Relaxed structures from a DFT study of randomly placed In atoms on Ir sites in Ir (Fm-3m); 2.9 per 100 lattice sites

They can include metastable forms, forms that only their symmetry keeps from distorting, and reference structures, such as a clean host or a free molecule. Many lattices were held, and may come from another functional. Learned potentials proposed many of the starting structures, and made any amorphous part.

A periodic cell (6 In and 202 Ir atoms), relaxed in PBEsol with the lattice free:
208
Lattice="3.8506 -9.6183 9.6176 3.8475 -7.6976 -11.5427 13.4613 5.7673 0.0024" pbc="T T T"
Ir 5.717 -7.661 -9.591
Ir 11.566 -5.762 -9.622
Ir 7.681 -5.733 -9.556
Ir 9.623 -3.838 -9.606
Ir 13.426 -3.808 -9.612
Ir 17.339 -3.823 -9.598
Ir 15.384 -1.935 -9.614
Ir 3.834 -7.689 -7.676
Ir 7.702 -7.661 -7.66
Ir 11.556 -7.7 -7.673
Ir 5.787 -5.766 -7.704
Ir 9.628 -5.769 -7.688
Ir 13.431 -5.774 -7.652
Ir 7.701 -3.829 -7.681
Ir 11.54 -3.844 -7.691
Ir 15.389 -3.831 -7.67
Ir 13.464 -1.924 -7.691
Ir 15.378 -0.002 -7.686
Ir 5.732 -9.625 -7.642
Ir 9.658 -9.629 -7.642
Ir 17.345 -5.791 -7.647
Ir 5.783 -11.551 -5.751
Ir 9.617 -11.545 -5.767
Ir 7.7 -9.618 -5.777
Ir 11.557 -9.621 -5.753
Ir 5.773 -7.703 -5.77
Ir 9.615 -7.696 -5.76
Ir 13.463 -7.699 -5.764
Ir 17.313 -7.703 -5.764
Ir 3.887 -5.783 -5.818
Ir 7.694 -5.764 -5.756
Ir 11.529 -5.776 -5.753
Ir 15.384 -5.78 -5.771
Ir 9.625 -3.85 -5.771
Ir 13.461 -3.855 -5.77
Ir 5.771 -3.848 -5.777
Ir 15.383 -1.952 -5.791
Ir 7.713 -1.942 -5.807
Ir 11.54 -1.929 -5.773
Ir 13.422 0.001 -5.807
Ir 17.297 -3.856 -5.748
Ir 7.686 -11.536 -3.853
Ir 5.765 -5.774 -3.856
Ir 3.88 -3.859 -3.895
Ir 7.698 -3.862 -3.853
Ir 5.825 -1.928 -3.904
Ir 7.707 -0.041 -3.91
In 15.377 -0.015 -3.856
Ir 13.416 1.952 -3.855
Ir 9.622 -13.462 -3.847
Ir 11.532 -11.529 -3.843
Ir 15.39 -11.543 -3.848
Ir 5.783 -9.638 -3.843
Ir 9.624 -9.628 -3.846
Ir 13.462 -9.623 -3.846
Ir 17.312 -9.619 -3.841
Ir 3.889 -7.73 -3.835
Ir 7.696 -7.704 -3.849
Ir 11.542 -7.702 -3.838
Ir 15.387 -7.701 -3.845
Ir 19.231 -7.705 -3.839
Ir 9.633 -5.774 -3.849
Ir 13.467 -5.778 -3.845
Ir 17.307 -5.78 -3.84
Ir 11.526 -3.865 -3.842
Ir 15.389 -3.845 -3.848
Ir 13.427 -1.972 -3.848
Ir 9.616 -1.934 -3.85
Ir 11.547 -0.013 -3.849
In 3.85 -1.962 -1.953
Ir 5.802 -0.011 -1.966
Ir 7.703 -17.3 -1.921
Ir 9.571 -15.332 -1.925
Ir 11.547 -13.471 -1.923
Ir 7.688 -13.441 -1.925
Ir 15.399 -13.408 -1.887
Ir 5.775 -11.55 -1.921
Ir 9.618 -11.542 -1.922
Ir 13.463 -11.54 -1.923
Ir 17.313 -11.542 -1.921
Ir 7.699 -9.622 -1.922
Ir 11.542 -9.617 -1.917
Ir 15.389 -9.616 -1.926
Ir 19.233 -9.618 -1.919
Ir 5.78 -7.705 -1.924
Ir 9.613 -7.697 -1.925
Ir 13.463 -7.697 -1.921
Ir 17.309 -7.698 -1.919
Ir 3.885 -5.783 -1.906
Ir 7.707 -5.797 -1.927
Ir 11.541 -5.785 -1.922
Ir 15.386 -5.777 -1.922
Ir 1.886 -3.863 -1.901
Ir 5.817 -3.894 -1.924
Ir 9.615 -3.858 -1.925
Ir 13.461 -3.861 -1.922
Ir 17.312 -3.857 -1.919
Ir 11.55 -1.959 -1.933
Ir 15.379 -1.973 -1.884
Ir 7.699 -1.915 -1.938
Ir 9.653 -0.046 -1.931
Ir 13.412 -0.025 -1.889
Ir 11.519 1.922 -1.919
Ir 13.455 3.839 -1.935
Ir 7.683 -15.369 0.002
Ir 9.619 -13.456 0.003
Ir 7.698 -11.537 -0.001
Ir 11.544 -11.541 -0.001
Ir 15.381 -11.51 0.015
Ir 5.771 -9.624 -0.001
Ir 9.624 -9.624 -0.002
Ir 13.471 -9.622 0.004
Ir 17.32 -9.617 0.001
Ir 3.852 -7.703 -0.002
Ir 7.703 -7.71 -0.004
Ir 11.543 -7.701 -0.003
Ir 15.385 -7.695 -0.005
Ir 19.233 -7.697 0.006
Ir 5.786 -5.786 0.014
Ir 9.625 -5.776 -0.002
Ir 13.463 -5.778 0
Ir 17.312 -5.778 -0.004
Ir 3.848 -3.936 0.003
Ir 7.715 -3.873 -0.001
Ir 11.534 -3.858 0.001
Ir 15.384 -3.873 0.012
Ir 5.866 -1.953 0.004
Ir 1.833 -1.926 0.004
Ir 9.61 -1.938 -0.001
Ir 13.458 -1.948 0.003
Ir 7.684 -0.03 0.037
Ir 11.52 -0.047 -0.018
Ir 15.376 -0.021 -0.007
In 3.851 0.081 0.003
Ir 9.616 1.928 0.003
Ir 13.465 1.899 -0.027
Ir 5.789 1.988 0.042
Ir 11.547 3.892 -0.038
Ir 7.697 -13.463 1.92
Ir 5.772 -11.526 1.906
Ir 9.616 -11.54 1.922
Ir 13.466 -11.539 1.929
Ir 7.698 -9.621 1.917
Ir 11.543 -9.614 1.919
Ir 15.375 -9.62 1.906
Ir 5.776 -7.703 1.926
Ir 9.62 -7.692 1.92
Ir 13.463 -7.694 1.921
Ir 17.303 -7.696 1.921
Ir 3.844 -5.782 1.934
Ir 7.705 -5.798 1.918
Ir 11.545 -5.777 1.919
Ir 15.391 -5.771 1.92
Ir 1.869 -3.893 1.923
Ir 5.817 -3.891 1.927
Ir 9.621 -3.855 1.924
Ir 13.461 -3.855 1.924
Ir 17.306 -3.845 1.919
Ir 15.394 -1.952 1.926
Ir 11.542 -1.925 1.931
Ir 13.484 -0.06 1.928
Ir 9.586 -0.045 1.926
In 11.537 1.919 1.94
In 3.848 -1.969 1.959
Ir 7.685 -1.956 1.953
Ir 5.843 0.026 1.962
Ir 5.774 -13.427 3.801
Ir 7.7 -11.539 3.849
Ir 5.768 -9.621 3.839
Ir 9.622 -9.615 3.836
Ir 13.473 -9.617 3.845
Ir 3.849 -7.691 3.842
Ir 7.685 -7.686 3.822
Ir 15.394 -7.698 3.825
Ir 5.767 -5.773 3.848
Ir 9.624 -5.767 3.838
Ir 13.464 -5.772 3.842
Ir 17.299 -5.774 3.826
Ir 15.386 -3.851 3.85
Ir 11.541 -3.836 3.836
Ir 11.547 -7.695 3.85
Ir 3.843 -3.898 3.897
Ir 7.7 -3.859 3.857
Ir 9.611 -1.931 3.852
Ir 13.463 -1.931 3.852
Ir 11.537 -0.046 3.895
Ir 15.386 -0.015 3.861
Ir 5.734 -11.558 5.721
Ir 7.692 -9.58 5.728
Ir 9.583 -7.683 5.723
Ir 13.506 -7.695 5.731
Ir 11.543 -5.733 5.73
Ir 17.3 -3.846 5.749
Ir 5.772 -7.694 5.769
Ir 3.852 -5.789 5.789
Ir 7.692 -5.754 5.753
Ir 15.382 -5.753 5.776
Ir 13.47 -3.851 5.766
Ir 9.622 -3.848 5.772
Ir 11.542 -1.941 5.788
Ir 15.382 -1.926 5.773
Ir 7.71 -7.66 7.647
Ir 5.703 -9.586 7.659
Ir 3.833 -7.673 7.691
In 11.551 -7.686 7.679
Ir 9.581 -5.73 7.691
Ir 13.498 -5.725 7.693
Ir 15.402 -3.815 7.685

A periodic cell (6 In and 202 Ir atoms), relaxed in PBEsol with the lattice free:
208
Lattice="3.8426 -7.6953 -11.5439 -11.5443 3.8464 -7.7007 7.6943 11.5434 -3.8453" pbc="T T T"
Ir -3.853 1.925 -21.164
Ir -1.945 3.863 -21.165
Ir -0.009 5.775 -21.159
Ir -5.794 -1.91 -19.241
Ir -3.855 0.001 -19.238
Ir -1.948 1.929 -19.227
Ir -3.857 3.846 -19.242
Ir -0.015 3.846 -19.239
Ir -1.935 5.77 -19.247
Ir 1.899 5.78 -19.216
Ir -0.014 7.697 -19.242
Ir -5.785 -3.846 -17.321
Ir -7.708 -1.928 -17.321
Ir -3.86 -1.923 -17.311
Ir -5.781 0.001 -17.319
Ir -1.94 -0.006 -17.296
Ir 1.916 0.003 -17.316
Ir -3.851 1.92 -17.323
Ir -0.014 1.923 -17.32
Ir 3.849 1.924 -17.309
Ir 1.916 3.844 -17.315
Ir 5.765 3.849 -17.308
Ir -1.934 3.852 -17.316
Ir -3.862 5.762 -17.326
Ir -0.012 5.768 -17.327
Ir 3.849 5.774 -17.316
Ir -1.95 7.692 -17.338
Ir 1.913 7.693 -17.315
Ir -0.021 9.616 -17.331
Ir 1.884 9.612 -15.46
Ir -3.853 -3.856 -15.399
Ir -0.01 -3.843 -15.374
Ir -5.782 -1.926 -15.401
Ir -1.931 -1.91 -15.38
Ir 1.923 -1.919 -15.386
Ir -7.717 -0.002 -15.42
Ir -3.852 0 -15.394
Ir 0.013 0.004 -15.406
Ir 3.845 -0.001 -15.388
Ir -5.779 1.915 -15.402
Ir -1.931 1.928 -15.395
Ir 1.922 1.926 -15.392
Ir 5.768 1.925 -15.387
Ir -0.006 3.837 -15.399
Ir 3.845 3.844 -15.392
Ir 7.698 3.841 -15.385
Ir -3.866 3.855 -15.42
Ir 1.919 5.725 -15.438
Ir -1.93 5.76 -15.412
Ir 5.775 5.767 -15.395
Ir -3.858 7.692 -15.406
Ir -0.059 7.678 -15.436
Ir 3.874 7.707 -15.428
Ir -1.935 9.62 -15.389
Ir -0.015 -5.773 -13.453
Ir -1.917 -3.85 -13.484
Ir 1.924 -3.841 -13.46
Ir -3.856 -1.959 -13.506
Ir 0.004 -1.923 -13.469
Ir 3.845 -1.908 -13.453
Ir -5.822 0.015 -13.532
Ir -1.886 -0.006 -13.511
Ir 1.918 0.003 -13.467
Ir 5.771 0.004 -13.464
Ir -7.694 1.916 -13.482
Ir -0.001 1.927 -13.467
Ir 3.845 1.924 -13.468
Ir 7.686 1.925 -13.462
Ir -3.854 1.963 -13.515
Ir -5.782 3.848 -13.482
Ir -1.941 3.829 -13.494
Ir 5.782 3.833 -13.468
Ir 9.614 3.849 -13.467
Ir 1.926 3.855 -13.474
Ir -0.038 5.731 -13.482
Ir 3.886 5.734 -13.472
Ir -3.861 5.764 -13.48
Ir 7.689 5.768 -13.468
Ir -5.791 7.686 -13.484
Ir -1.925 7.651 -13.501
In 1.927 7.686 -13.471
Ir 5.755 7.687 -13.468
Ir -3.899 9.618 -13.521
Ir -0.009 9.649 -13.526
Ir -1.942 11.596 -13.523
Ir -7.697 0 -11.56
In -3.842 0.004 -11.564
Ir 3.848 -0.006 -11.551
Ir -9.632 1.94 -11.574
Ir -1.878 1.962 -11.558
Ir -3.856 3.835 -11.553
Ir -7.71 3.864 -11.554
Ir -1.934 5.734 -11.592
Ir -5.795 5.767 -11.567
Ir 9.606 5.773 -11.55
Ir -3.917 7.667 -11.578
In -1.946 9.648 -11.581
Ir -3.893 11.594 -11.553
Ir 3.841 -7.692 -11.543
Ir 1.913 -5.767 -11.545
Ir 0.009 -3.857 -11.538
Ir 3.848 -3.851 -11.544
Ir -1.888 -1.963 -11.547
Ir 1.919 -1.924 -11.546
Ir 5.768 -1.923 -11.54
Ir -0.008 0.005 -11.548
Ir 1.925 1.923 -11.545
Ir 5.763 1.925 -11.542
Ir -5.808 1.951 -11.539
Ir 3.85 3.846 -11.549
Ir 7.693 3.847 -11.539
Ir 0.017 3.856 -11.547
Ir 1.934 5.713 -11.507
Ir 5.775 5.763 -11.545
Ir 0.022 7.662 -11.527
Ir 3.887 7.678 -11.497
Ir 7.684 7.698 -11.546
Ir -5.762 9.62 -11.54
Ir 1.902 9.671 -11.515
Ir -0.01 11.548 -11.532
Ir -1.92 13.454 -11.54
Ir -7.736 1.936 -9.667
Ir -5.79 3.871 -9.659
Ir 1.929 -3.851 -9.618
Ir -3.806 -1.925 -9.585
Ir 0.003 -1.942 -9.637
Ir 3.842 -1.919 -9.625
Ir -5.811 -0.052 -9.637
Ir -1.879 0.003 -9.587
Ir 1.925 -0.003 -9.625
Ir 5.763 0.001 -9.624
Ir -0.003 1.921 -9.608
Ir 3.857 1.922 -9.639
Ir -3.817 1.967 -9.634
Ir 1.945 3.821 -9.607
Ir 5.769 3.843 -9.625
Ir -9.628 3.85 -9.619
Ir -1.921 3.869 -9.622
Ir -3.89 5.729 -9.62
Ir 0.044 5.736 -9.619
Ir -7.69 5.777 -9.605
Ir 3.856 5.771 -9.614
Ir 7.691 5.77 -9.622
Ir -5.766 7.691 -9.62
In -1.934 7.66 -9.579
Ir 1.923 7.7 -9.631
Ir 5.783 7.698 -9.606
Ir -3.917 9.642 -9.591
Ir 0.059 9.642 -9.573
Ir 3.833 9.604 -9.612
Ir 1.937 11.526 -9.565
Ir -1.927 11.568 -9.581
Ir -0.044 13.481 -9.571
Ir -1.908 -1.938 -7.694
Ir 1.923 -1.929 -7.705
Ir -3.812 -0.036 -7.711
Ir 0.015 -0.036 -7.721
Ir 3.849 -0.002 -7.702
In -5.769 1.929 -7.69
Ir -1.967 1.933 -7.724
Ir 1.967 1.924 -7.735
Ir 5.763 1.922 -7.703
Ir 3.855 3.847 -7.692
Ir -7.742 3.881 -7.694
Ir -3.812 3.894 -7.68
Ir 0.006 3.875 -7.725
Ir -5.786 5.761 -7.699
Ir 1.929 5.767 -7.694
Ir 5.757 5.77 -7.711
Ir -3.898 7.693 -7.65
Ir 3.849 7.691 -7.692
Ir 7.679 7.697 -7.706
Ir 1.936 9.604 -7.662
Ir 5.77 9.621 -7.689
Ir -1.925 9.664 -7.657
Ir 0 11.547 -7.686
Ir 3.856 11.544 -7.678
Ir -1.906 5.747 -7.646
Ir 0.037 7.683 -7.646
Ir 1.92 -3.848 -5.778
Ir 0.007 -1.914 -5.769
Ir -1.959 -0.041 -5.769
Ir 1.951 -0.039 -5.78
In 0.007 1.922 -5.767
Ir 3.827 1.924 -5.779
Ir 1.961 3.889 -5.767
Ir -3.858 5.782 -5.771
Ir 0.011 5.761 -5.76
Ir 3.863 5.785 -5.767
Ir 1.94 7.697 -5.755
Ir 5.763 7.692 -5.766
Ir 3.85 9.623 -5.767
Ir 7.693 9.612 -5.759
Ir 5.77 11.542 -5.763
Ir -3.799 1.922 -5.726
Ir -5.77 3.888 -5.735
Ir -1.952 3.875 -5.744
Ir -5.764 1.92 -3.86
Ir -0.008 -0.029 -3.808
Ir -1.944 1.93 -3.799
Ir 1.965 1.925 -3.807
Ir 0.007 3.888 -3.798
Ir 3.848 3.855 -3.844
Ir 1.93 5.774 -3.84
Ir 3.845 7.698 -3.846
Ir 5.757 9.634 -3.843
Ir -0.007 1.925 -1.934
Ir 1.926 3.852 -1.915

A periodic cell (6 In and 202 Ir atoms), relaxed in PBEsol with the lattice free:
208
Lattice="-0.0005 11.5393 -7.6942 0.0002 -7.6923 -11.5403 -15.3975 0.0006 -0.0001" pbc="T T T"
Ir -15.382 1.904 -17.305
Ir -11.571 1.899 -17.308
Ir -7.677 1.95 -17.313
Ir -3.87 1.873 -17.311
Ir -13.487 3.839 -17.315
Ir -9.668 3.803 -17.315
Ir -5.725 3.806 -17.315
In -1.928 3.851 -17.314
Ir -13.51 -1.929 -15.353
Ir -9.591 -1.922 -15.354
Ir -7.695 -0.004 -15.382
Ir -3.846 -0.008 -15.386
Ir -0.004 -0.006 -15.389
Ir -13.475 1.925 -15.384
Ir -9.621 1.913 -15.402
Ir -5.773 1.921 -15.386
Ir -15.368 3.854 -15.351
Ir -11.55 3.851 -15.389
Ir -13.496 5.762 -15.398
Ir -5.718 5.775 -15.364
Ir -11.551 0.028 -15.348
Ir -1.926 1.882 -15.349
Ir -7.696 3.805 -15.349
Ir -3.88 3.847 -15.348
Ir -9.669 5.771 -15.337
Ir -1.909 5.796 -15.346
Ir -13.483 -3.848 -13.469
Ir -9.625 -3.85 -13.472
Ir -5.767 -3.85 -13.474
Ir -1.921 -3.833 -13.487
Ir -11.544 -1.922 -13.469
Ir -7.681 -1.903 -13.461
Ir -3.858 -1.922 -13.457
Ir -13.479 0.001 -13.473
Ir -9.629 0.004 -13.466
Ir -5.761 0.004 -13.471
Ir -1.925 -0.012 -13.456
Ir -11.554 1.932 -13.456
Ir -7.7 1.907 -13.458
Ir -3.844 1.92 -13.47
Ir -0.001 1.917 -13.468
Ir -9.626 3.802 -13.491
Ir -1.92 3.839 -13.47
Ir -15.396 5.771 -13.456
Ir -11.607 5.771 -13.481
Ir -7.661 5.766 -13.507
Ir -0.008 -1.924 -13.443
Ir -13.474 3.836 -13.448
Ir -5.777 3.836 -13.444
Ir -3.83 5.767 -13.444
Ir -5.767 7.651 -13.424
Ir -9.663 -5.776 -11.586
Ir -5.734 -5.77 -11.591
Ir -1.923 -5.725 -11.582
Ir -11.557 -3.845 -11.552
Ir -7.7 -3.807 -11.582
Ir -13.489 -1.92 -11.564
Ir -5.762 -1.918 -11.555
Ir -1.904 -1.916 -11.564
Ir -5.753 1.92 -11.55
Ir -13.472 -5.766 -11.54
Ir 0.001 -3.853 -11.541
Ir -3.839 -3.847 -11.549
Ir -9.641 -1.92 -11.549
Ir -15.395 0.012 -11.538
Ir -11.556 0.012 -11.545
Ir -7.697 0.017 -11.549
Ir -3.846 0.011 -11.542
Ir -13.495 1.908 -11.538
Ir -9.621 1.946 -11.549
Ir -1.924 1.925 -11.538
Ir -11.598 3.806 -11.546
Ir -7.658 3.809 -11.546
Ir -3.84 3.844 -11.542
Ir -0.004 3.843 -11.541
Ir -13.46 5.773 -11.54
In -9.627 5.762 -11.532
Ir -5.787 5.758 -11.521
Ir -1.925 5.773 -11.536
Ir -15.393 7.69 -11.536
Ir -11.6 7.728 -11.529
Ir -7.655 7.728 -11.524
Ir -3.844 7.69 -11.534
Ir -9.659 -3.844 -9.662
Ir -5.749 -3.827 -9.662
Ir -11.601 -1.912 -9.657
Ir -7.692 -1.934 -9.707
Ir -3.797 -1.912 -9.657
Ir -9.619 0.039 -9.658
Ir -11.545 -5.771 -9.618
In -7.701 -5.789 -9.623
Ir -15.358 -5.733 -9.618
Ir -3.891 -5.737 -9.618
Ir -1.92 -3.854 -9.621
Ir -13.464 -3.83 -9.624
Ir -0.003 -1.927 -9.617
Ir -13.48 -0.007 -9.619
Ir -5.771 0.037 -9.649
Ir -1.925 -0.006 -9.619
Ir -11.555 1.911 -9.634
Ir -7.695 1.93 -9.617
Ir -3.842 1.926 -9.618
Ir -0.003 1.921 -9.619
Ir -9.624 3.807 -9.58
Ir -5.764 3.847 -9.618
Ir -13.481 3.852 -9.616
Ir -1.925 3.851 -9.618
Ir -11.586 5.767 -9.562
Ir -7.648 5.761 -9.587
Ir -3.847 5.764 -9.612
Ir -0.014 5.767 -9.633
Ir -13.484 7.694 -9.609
Ir -9.625 7.728 -9.58
Ir -5.761 7.692 -9.614
Ir -1.925 7.677 -9.624
Ir -11.545 9.63 -9.635
Ir -7.698 9.604 -9.63
Ir -3.851 9.618 -9.621
Ir -0.004 9.618 -9.622
Ir -11.589 -3.876 -7.695
Ir -7.695 -3.894 -7.656
Ir -3.808 -3.87 -7.693
Ir 0 -3.84 -7.695
Ir -13.468 -1.917 -7.69
In -9.609 -1.909 -7.701
In -5.787 -1.915 -7.684
Ir -1.928 -1.922 -7.687
Ir -11.59 0.034 -7.695
Ir -3.811 0.032 -7.692
Ir -0.002 -0.001 -7.697
Ir -7.691 0.089 -7.694
Ir -13.491 1.933 -7.699
Ir -9.64 1.911 -7.678
Ir -5.754 1.928 -7.695
Ir -1.915 1.936 -7.701
Ir -11.55 3.797 -7.728
Ir -7.692 3.839 -7.687
Ir -3.85 3.838 -7.691
Ir -0.008 3.833 -7.694
Ir -13.527 5.765 -7.713
Ir -9.587 5.769 -7.74
Ir -5.759 5.769 -7.678
Ir -1.925 5.769 -7.689
Ir -11.549 7.733 -7.731
Ir -7.697 7.694 -7.698
Ir -3.847 7.69 -7.697
Ir -0.005 7.696 -7.693
Ir -13.477 9.612 -7.696
Ir -9.625 9.625 -7.681
Ir -5.772 9.609 -7.698
Ir -1.926 9.575 -7.737
Ir -7.695 11.507 -7.738
Ir -13.484 -3.842 -5.767
Ir -9.628 -3.841 -5.768
Ir -1.918 -3.833 -5.752
Ir 0 -1.92 -5.772
Ir -13.479 0.01 -5.774
Ir -1.917 0.012 -5.772
Ir -11.558 1.934 -5.764
Ir -7.682 1.92 -5.759
Ir -3.842 1.931 -5.764
Ir -0.018 1.913 -5.762
Ir -13.513 3.81 -5.769
Ir -9.587 3.813 -5.768
Ir -5.77 3.847 -5.766
Ir -1.924 3.849 -5.769
Ir -15.386 5.774 -5.782
In -11.541 5.768 -5.775
Ir -7.705 5.771 -5.773
Ir -3.852 5.772 -5.779
Ir -13.491 7.717 -5.766
Ir -9.583 7.735 -5.766
Ir -5.79 7.681 -5.769
Ir -1.929 7.706 -5.769
Ir -11.59 -1.922 -5.738
Ir -7.699 -1.911 -5.672
Ir -3.808 -1.92 -5.735
Ir -9.624 0.043 -5.734
Ir -5.775 0.046 -5.731
Ir -0.003 3.85 -3.853
Ir -3.846 3.859 -3.854
Ir -5.771 5.771 -3.851
Ir -1.922 5.766 -3.851
Ir -13.506 -1.908 -3.839
Ir -9.642 -1.932 -3.844
Ir -5.738 -1.91 -3.842
Ir -1.909 -1.926 -3.837
Ir -11.558 -0.005 -3.839
Ir -7.694 -0.003 -3.834
Ir -3.843 -0.002 -3.846
Ir 0 -0.001 -3.845
Ir -13.47 1.923 -3.845
Ir -9.623 1.936 -3.832
Ir -5.772 1.94 -3.832
Ir -1.929 1.92 -3.843
Ir -11.555 3.814 -3.812
Ir -7.697 3.854 -3.841
Ir -13.47 0.002 -1.931
Ir -9.623 0.004 -1.918
Ir -5.783 0.009 -1.932
Ir -1.921 0.002 -1.91
Ir -11.57 1.91 -1.926
Ir -7.702 1.926 -1.916
Ir -3.829 1.927 -1.945
Ir 0.001 1.925 -1.93
Ir -15.364 0.004 -0.036
Ir -11.56 0.001 -0.004
Ir -3.875 -0.004 -0.044
